Calculated properties

* two-atom system of uncharged H and Re in free space, vs. Ecm, classical scattering on the repulsive part of V(r), lowest state found: scalar-relativistic LDA (remark: not checked against measurements) diffusion cross-section Q⁽¹⁾ at E = 100 eV 1.18 Å², diffusion cross-section Q⁽¹⁾ at E = 300 eV 0.586 Å², diffusion cross-section Q⁽¹⁾ at E = 1000 eV 0.227 Å², diffusion cross-section Q⁽¹⁾ at E = 3000 eV 0.0841 Å²
* Mg replacing one Si atom at a depth of 3.1 Å in Ni-terminated δ-Ni₂Si(100), b < a < c setting: rev-vdW-DF2 (remark: this method missed its lab check on pure metals) energy of the impurity at this site relative to the same kind of site 3.5 Å deep (negative means more stable here) 0.14 eV
* monoclinic HfO₂, Mo interstitial, total magnetic moment 0 μB for q = 0 and 1 μB for q = -1, metastable configuration at q = 0: DD-r2SCAN (remark: a lower electronic state was found; such values missed their lab check) classical (Franck-Condon) emission energy for radiative electron capture at charge 0 0.05 eV, vertical photoionisation energy for electron release from charge state -1 2.39 eV
* gaseous NbOBr3, name: tribromooxoniobium: binary-encounter-Bethe (BEB) theory on Hartree-Fock orbitals with an ωB97M-V threshold (remark: not checked against measurements; Hartree-Fock's electronic state may differ from DFT's) Maxwell-averaged electron ionisation rate coefficient ⟨σv⟩ at Te = 2 eV 2.6e-16 m³/s, Maxwell-averaged electron ionisation rate coefficient ⟨σv⟩ at Te = 3 eV 2.7e-15 m³/s, Maxwell-averaged electron ionisation rate coefficient ⟨σv⟩ at Te = 5 eV 2e-14 m³/s, Maxwell-averaged electron ionisation rate coefficient ⟨σv⟩ at Te = 10 eV 1.1e-13 m³/s
* wurtzite GaN, pair made of a F substitutional on N and a vacancy on the Ga sublattice, q = +2, S = 3/2, approximate Cs symmetry: DD-PBE0 on HSE06 geometries (remark: a state with opposed spins is lower; the ground state is unsure) combined contribution of all fluorine atoms to the net spin magnetisation 0.01 electrons, combined contribution of all gallium atoms to the net spin magnetisation -0.02 electrons, combined contribution of all nitrogen atoms to the net spin magnetisation 3.01 electrons
* Co_2/ML-WS₂ (ML = monolayer), before reaction with the surface: rev-vdW-DF2 (remark: the same calculation in r2SCAN+rVV10 missed its lab check; rests on an intact structure that is metastable against reacting with the surface) energy of the heaped or upright form less the flat-lying form 0.81 eV
* clean Ge(100)-p(2×2) with buckled dimers, Cl atom (in CH3AlCl; bonded to Al) of reacted AlMe2Cl (split into CH3AlCl (on Ge) and CH3 (on Ge)), 0.78 nm⁻² coverage: HSE06 ΔSCF on r2SCAN+rVV10 geometries (remark: not checked against measurements; other products may be lower) core-level Cl 2p3/2 binding-energy shift (relative to Cl bonded to Al in gaseous AlMe2Cl) -2.15 eV
* amorphous In-Zn oxide (In:Zn = 1:2), O atom (bonded to 2 In and 2 Zn; 2.94 Å from the defect) at an O vacancy holding two H (charge +2; as one H on metal and a hydroxyl; the missing O was bonded to 2 In and 2 Zn; nearest metals Zn at 1.9 Å, In at 2.0 Å, In at 2.3 Å, Zn at 3.0 Å and Zn at 3.5 Å): HSE06 on r2SCAN geometries (remark: such values missed their lab check; a learned potential made the glass; the sign means little, as η is near 1) ¹⁷O C_Q -2.94 MHz